First-principles data

When a Si atom (in a molecule with no bond to the surface; bonded to 4 O) of intact adsorbed Si(OEt)4 on (0001)-oriented β-Si$_{3}$N$_{4}$ with surface concentrations of 6.0 × 10¹⁴ NH$_{2}$/cm² and 6.0 × 10¹⁴ NH/cm² (adsorbate coverage of 0.67 per nm²) is calculated with PBEsol ΔSCF on r²SCAN+rVV10 geometries (remark: its lab check passed, but had no case like this), the Si 2p3/2 BE (vs. E$_{vac}$ of the adsorbate-free surface, one-point calibration to experiment) is 106.72 eV and the Si 2p3/2 relative binding energy (substrate line set to zero) is 2.17 eV.
We ran HSE06 ΔSCF on r²SCAN+rVV10 geometries on a Si atom (bonded to 2 F, and to O of the surface) of intact adsorbed SiF2 on amorphous HfO2 with 6.7 OH per nm² (coverage 0.84 per nm²) (remark: its lab check passed, but had no case like this; one small patch, and a learned potential made the glass) and found that its Si 2p3/2 BE (vs. E$_{vac}$ of the adsorbate-free surface, one-point calibration to experiment) is 106.83 eV.
When a surface Si atom (bonded to Si and Ge, and to 2 O of the adsorbate; 0.8 Å below the adsorbate-free surface's top heavy atom) beside reacted O2 (split into O (on Si) and O (on Ge and Si)) on bare Si$_{0.5}$Ge$_{0.5}$(100) in the p(2×2) buckled-dimer reconstruction (adsorbate coverage of 0.82 per nm²) is calculated with r²SCAN ΔSCF on r²SCAN+rVV10 geometries (remark: one random arrangement of the alloy; other products may be lower), the Si 2p3/2 BE (vs. E$_{vac}$ of the adsorbate-free surface, one-point calibration to experiment) is 105.60 eV, the Si 2p3/2 relative binding energy (substrate line set to zero) is 1.39 eV, the ΔBE_initial(Si 2p3/2) vs. substrate peak is 0.85 eV and the Si 2p3/2 final-state shift vs. the substrate line is 0.54 eV.
When a surface Si atom (bonded to H and 2 Si; level with the adsorbate-free surface's top heavy atom) beside adsorbed atomic F on 2×1-reconstructed Si(100) slab with both atoms of every dimer singly H-terminated (adsorbate coverage of 0.85 per nm²) is calculated with PBEsol ΔSCF on r²SCAN+rVV10 geometries (remark: its lab check passed, but had no case like this; a bond of the surface opens), the Si 2p3/2 BE (vs. E$_{vac}$ of the adsorbate-free surface, one-point calibration to experiment) is 104.02 eV and the Si 2p3/2 relative binding energy (substrate line set to zero) is 0.03 eV.
When a Si atom (in CH5OSi; bonded to H, O and C, and to O of the surface) of the adsorbed product of the step O-SiHMe(OEt)* + H2O → O-SiHMe(OH)* + EtOH (earlier: SiHMe(OEt)2 binds at O-H and loses OEt as EtOH) on a-SiO$_{2}$ (4.1 OH/nm²) (adsorbate coverage of 0.69 per nm²) is calculated with PBEsol ΔSCF on r²SCAN+rVV10 geometries (remark: its lab check passed, but had no case like this; one small patch, and a learned potential made the glass; the surface is metastable, as it has a lower form; the product may have lower forms), the Si 2p3/2 BE (vs. E$_{vac}$ of the adsorbate-free surface, one-point calibration to experiment) is 107.56 eV and the Si 2p3/2 relative binding energy (substrate line set to zero) is -1.03 eV.
When a Si atom (in SiH2; bonded to 2 H, and to 2 O of the surface) of reacted SiH2I2 (split into SiH2 (on O) and 2 × I (on Zn)) on hydroxylated (0001) slab of wurtzite ZnO (bridging OH: 5.6 nm⁻²) (adsorbate coverage of 0.92 per nm²) is calculated with HSE06 ΔSCF on r²SCAN+rVV10 geometries (remark: its lab check passed, but had no case like this; the slab has an unscreened polarization field; the slab's own field lowers the top's lines by roughly 0.2 eV against the substrate's; other products may be lower), the Si 2p3/2 BE (vs. E$_{vac}$ of the adsorbate-free surface, one-point calibration to experiment) is 104.69 eV.
When a Si atom (in H8NSi3; bonded to 3 H and N, and to Cu of the surface) of reacted trisilylamine (split into H8NSi3 (on Cu and O) and H (on Cu)) on bare (111) face of Cu$_{2}$O (adsorbate coverage of 0.81 per nm²) is calculated with PBEsol ΔSCF on r²SCAN+rVV10 geometries (remark: its lab check passed, but had no case like this; another termination may be more stable; the surface is metastable, as it has a lower form; other products may be lower), the Si 2p3/2 BE (vs. E$_{vac}$ of the adsorbate-free surface, one-point calibration to experiment) is 106.55 eV.
When a Si atom (bonded to N and 3 C) of intact adsorbed SiMe3(NMe2) on pristine platinum (111) substrate (adsorbate coverage of 0.94 per nm²) is calculated with RPBE ΔSCF on r²SCAN+rVV10 geometries (remark: its lab check passed, but had no case like this), the Si 2p3/2 core-level binding energy (CLBE, Fermi-level reference, aligned to one measured peak) is 100.60 eV.